Simulation summary

formula & case & method & remark & result \\
\hline
non-crystalline In–Ga–Zn oxide with [In]:[Ga]:[Zn] = 3:2:1 & O atom (bonded to 3 In and 1 Ga at 1.85 to 2.41 Å), non-defective cell, melt-quench realization 4 & DFT (r2SCAN) & such values missed their lab check; a learned potential made the glass & ¹⁷O C_Q 2.53 MHz; asymmetry parameter η of the electric field gradient tensor 0.56 \\
amorphous In-Ga oxide (In:Ga = 2:1) & O atom (bonded to 2 In and 1 Ga; 2.65 Å from the defect) at an O vacancy (charge +2; the missing O was bonded to 1 In and 2 Ga; nearest metals Ga at 2.1 Å, In at 2.2 Å, Ga at 2.6 Å, Ga at 2.8 Å and In at 3.6 Å) & LAK on r2SCAN geometries & such values missed their lab check; a learned potential made the glass; includes a lasting rearrangement of the glass; the sign means little, as η is near 1 & ¹⁷O C_Q -4.57 MHz \\
amorphous indium-zinc oxide (2:1 In:Zn) & O atom (bonded to 1 In and 3 Zn; 2.57 Å from the defect) at interstitial H (charge +1; as a hydroxyl; nearest metals Zn at 2.4 Å, Zn at 2.6 Å, In at 2.7 Å, In at 2.9 Å and In at 2.9 Å) & DFT (r2SCAN) & such values missed their lab check; a learned potential made the glass & ¹⁷O C_Q -2.98 MHz; asymmetry parameter η of the electric field gradient tensor 0.69 \\
amorphous In-Ga oxide (In:Ga = 1:1) & O atom (bonded to 2 In and 1 Ga; 2.68 Å from the defect) at an O vacancy holding one H (charge +1; as H on metal; the missing O was bonded to 3 In and 1 Ga; nearest metals Ga at 1.9 Å, In at 2.3 Å, In at 2.6 Å, In at 2.7 Å and Ga at 3.6 Å) & LAK on r2SCAN geometries & such values missed their lab check; a learned potential made the glass & ¹⁷O C_Q 4.81 MHz \\